First-principles data

* orthorhombic Cu2CdSiS2Se2 (space group Fmm2, #42): MACE-MPA-0 (machine-learned potential) (remark: without LO-TO splitting) highest-frequency Γ mode without LO–TO splitting 425 cm^-1